First-principles data

We ran MACE-MPA-0 (machine-learned potential) on hexagonal Mg6MnAs2 (P-62c) (remark: not the ground state) and found that its K_0 is 48 GPa. We ran PET-OMat-S (machine-learned potential) on hexagonal LiBa2CuAs2 (P-6m2) and found that its K_0 is 44 GPa. We ran r²SCAN on tetragonal NbIr2Al5 (I4/mmm) (using the NbNi2Al5 cell parameters) and found that its K_0 is 232 GPa. When rhombohedral Mg2AsBiO6 (R3) is calculated with GGA-PBEsol, the K_0 is 140 GPa. We ran Stillinger-Weber (force field) on hexagonal HgZnS2 (P63mc) and found that its K_0 is 87 GPa. We ran GGA-PBEsol on monoclinic Rh6Pt (C2/m) and found that its K_0 is 296 GPa. When trigonal Sn6Ge5Si5 (P3m1) is calculated with PET-OMat-S+D3(BJ) (machine-learned potential), the K_0 is 45 GPa. We ran GGA-PBEsol on tetragonal Sr3ScPt4 (P4/mmm) and found that its K_0 is 76 GPa. When tetragonal Ta2MnPd9 (I4/mmm) (I4/mmm-type order, 67% pairs of dissimilar atoms) is calculated with GGA-PBEsol (remark: not the ground state), the K_0 is 218 GPa. When rhombohedral Lu2AsSb (R-3m) is calculated with SevenNet-l3i5 (machine-learned potential), the K_0 is 72 GPa. We ran rVV10 on tetragonal V5S2 (I4/mmm) and found that its K_0 is 86 GPa. We ran r²SCAN on tetragonal BaMgPH (P4/nmm) and found that its K_0 is 43 GPa. When rhombohedral Co2IrAl4 (R-3m) (using the Co2NiAl4 cell parameters) is calculated with r²SCAN, the K_0 is 209 GPa. We ran r²SCAN on LaNbO4 (I41/amd) and found that its K_0 is 118 GPa. As measured, LaNbO4 (C2/c) has a bulk modulus of 111 GPa. We ran DFT-LDA on tetragonal Sc5Ag4Al (P4/mmm) and found that its K_0 is 98 GPa. We ran GGA-PBEsol on tetragonal HfSc2Cu (P4/mmm) and found that its K_0 is 87 GPa. When Ba2VInAl2S8 (P-42m) is calculated with PET-OMat-S (machine-learned potential), the K_0 is 29 GPa. When Ta2WSi3C6 (P3m1) is calculated with PET-OMat-S (machine-learned potential), the K_0 is 204 GPa. When tetragonal V2Al (I4/mmm) (using the Nb2Al cell parameters) is calculated with r²SCAN, the K_0 is 54 GPa. We ran GGA-PBEsol on monoclinic Sr2ScInTe4 (P2/m) and found that its K_0 is 38 GPa. When tetragonal Pt5Au (P4/mmm) is calculated with EAM (force field), the K_0 is 236 GPa. When rhombohedral TlVF6 (R-3) (using the TlCrF6 cell parameters) is calculated with GGA-PBEsol, the K_0 is 42 GPa. When tetragonal BaSrAg2Te2F2 (P4mm) is calculated with PET-MAD-S 1.6 (machine-learned potential), the K_0 is 49 GPa. We ran PET-OMat-S (machine-learned potential) on orthorhombic TiMoGe2Si2 (F222) and found that its K_0 is 159 GPa. When B2 VRu (Pm-3m) (starting from the CsCl-type structure) is calculated with r²SCAN, the K_0 is 273 GPa. We ran GGA-PBEsol on orthorhombic Mo3Rh4Co (Cmm2) and found that its K_0 is 281 GPa. We ran MACE-MPA-0 (machine-learned potential) on rhombohedral Sn7S2Se2Te3 (R-3m) and found that its K_0 is 44 GPa. We ran EAM (force field) on tetragonal Ti5MoCo4 (P4/mmm) and found that its K_0 is 134 GPa. When rhombohedral KAuC2N2 (R-3m) is calculated with GGA-PBEsol, the K_0 is 13 GPa. When cubic NbMo15 (Pm-3m) is calculated with PET-OMAD-S (machine-learned potential), the K_0 is 252 GPa. We ran PET-MAD-S 1.6 (machine-learned potential) on hexagonal Pd2Al (P63/mmc) and found that its K_0 is 159 GPa. When Zr3TiO8 (P-43m) is calculated with GGA-PBEsol, the K_0 is 226 GPa.